{"compound": "O vacancy near where SiO₂ meets the (11-20) face of 4H-SiC", "system": "d = 4.4 Å from interface 1 into a-SiO₂, local coordination 2 × Si", "method": "HSE06", "remark": "one site in one model; shallow levels aren't counted", "stable charge across the gap of 4H-SiC [e]": 0.00}